- 4H-SiC, nearest-neighbor Vac$_\text{Si}$–H$_\text{i}$ pair, 4H polytype, charge -2, spin 1/2, on the quasi-cubic site of Si, about C1 symmetry, nucleus: Si with 4 C at 1.83 to 1.90 Å, 1.83 Å from the atom with the most spin, the lower in isotropic coupling's size of 2 such: PBEsol on HSE06 geometries local spin population from Voronoi analysis 0.012 electrons
- baddeleyite-type HfO$_{2}$, In$_\text{Hf}$ center, charge +1, spin 1, about C1 symmetry, nucleus: Hf with 7 O at 2.04 to 2.20 Å, 2.14 Å from the atom with the most spin: PBEsol on HSE06 geometries (remark: a lower, rearranged state exists) local spin population from Voronoi analysis -0.012 electrons
- beta-Si$_{3}$N$_{4}$ in P6$_{3}$/m, nearest-neighbor Al$_\text{Si}$–C$_\text{N}$ pair, charge +1, spin 1/2, on the N site with 3 Si at a mean 1.73 Å, about C1 symmetry, nucleus: Si with 3 N at 1.71 to 1.73 Å and 1 C at 1.93 Å, 1.93 Å from the atom with the most spin, the lower in isotropic coupling's size of 2 such: PBEsol on HSE06 geometries local spin population from Voronoi analysis 0.008 electrons
- diamond cubic Si in Fd-3m, interstitial Ti, charge +1, spin 3/2, about Td symmetry, nucleus: Si with 4 Si at 2.36 Å, 6.1 Å from the atom with the most spin, mean of 24 alike: PBEsol on HSE06 geometries local spin population from Voronoi analysis 0.010 electrons